crystal & space group & system & functional & remark & result \\
\hline
near-interface V_O at Si(001)/SiO₂, interface model 3 & - & 5.7 Å into the amorphous SiO2 from interface 1, total charge 0, reaction: Si-Si + NH3 → Si-NH2 + H-Si & RPBE & one path at one site in one model; an end point may not be fully relaxed; may include a change elsewhere in the stack; more than one step, with one saddle converged; not checked against measurements & apparent activation energy relative to the separated neutral site and gas-phase NH₃ 1.87 eV \\
amorphous ZrF₄ & - & reaction Zr* + 4 F* + NH3(g) → Zr vacancy + ZrF4(NH3)(g) at a top Zr atom (originally bonded to 6 F), periodic surface cell, 1.39 nm² in area & r2SCAN+rVV10 & not checked against measurements; one site of one small amorphous model & overall reaction energy per atom removed 1.92 eV \\
water-induced Ta–O bond scission in aqueous TaO(OH)₂-OTaO(OH)₂ (a molecular model of Ta₂O₅) & - & pure-water hydrolysis, 4 explicit water molecules added & r2SCAN-D4/SMD//B3LYP-D4 & this method missed its lab check; includes the metal's uptake of water; the metal may hold too few waters; forms with a further bridge, which can be much lower, were left out & Gibbs free energy of the reactant complex relative to the separated reactants at 25 °C -105.1 kJ mol⁻¹; ΔG‡ (Ta–O cleavage, 25 °C, vs. separated reactants) -40.8 kJ mol⁻¹; Gibbs free energy of the product complex relative to the separated reactants at 25 °C -68.8 kJ mol⁻¹ \\
the aqueous cleavage of the Si-O bond of Si(OSiH3)2(OH)-OSiH3 (a cluster model of SiO2) by HF with HCl & - & 3 further explicit waters, etchant at 1 mol/L, its parts already together, associative path & ωB97M-V/C-PCM//B3LYP-D4 & this method missed its lab check & Gibbs free energy of the second intermediate (adduct) relative to the separated reactants at 25 °C 61.6 kJ mol⁻¹; G_rel of the 3rd TS (H transfer, T = 25 °C, zero at separated reactants) 62.0 kJ mol⁻¹ \\
unmodified MgO (100) surface & - & ordered monolayer of the thiol C12H26S (R-SH → RS* + H*, R = dodecyl, H* on a surface anion), 3.25 molecules/nm², 2 per cell & optB88-vdW on rev-vdW-DF2 geometries & not checked against measurements; protons moved, so the layer isn't quite the equation's product & per-molecule reaction energy ΔE_r (from the uncoated surface and gaseous reactant, ΔE_r < 0 favorable) -1.91 eV \\
amorphous ternary oxide containing indium and gallium in a mole ratio of 1 to 2 & - & In atom (bonded to 5 O and 1 H; to 6 O without the defect; 2.25 Å from the defect) at an O vacancy holding one H (charge +1; as H on metal; the missing O was bonded to 2 In and 2 Ga; nearest metals Ga at 1.9 Å, In at 2.1 Å, In at 2.3 Å, Ga at 2.5 Å and Ga at 3.7 Å) & r²SCAN & such values missed their lab check, which had only other elements; a learned potential made the glass; the structure isn't a minimum in HSE06 & ¹¹⁵In NQCC (C_Q) -221 MHz; η_Q 0.69 \\
2×1-reconstructed Ge(001), otherwise H-terminated & - & reaction Br* + H* → HBr(g) (recombinative desorption) at facing atoms of two dimer rows (Ge-Br and Sn-H), slab model with a 2.56 nm² lateral cell & HSE06-D3(BJ)//r2SCAN+rVV10 & r2SCAN+rVV10 missed its lab check on barriers; a spin crossing wasn't calculated; a state with two lone dangling bonds may have a lower, spin-polarized form; no saddle was found & activation energy E_a 2.34 eV \\
wurtzite gallium mononitride & P6₃mc & Ca_Ga-B_Ga associate, charge 0, spin 1/2, about Cs symmetry, nucleus: Ga with 4 N at 1.93 to 1.96 Å, 1.96 Å from the atom with the most spin & PBEsol on HSE06 geometries & the isotropic part lacks core polarization & isotropic hf interaction constant a of ⁶⁹Ga -78.0 MHz; anisotropic part (A∥ − a_iso)/2 of the ⁶⁹Ga hyperfine interaction 3.06 MHz \\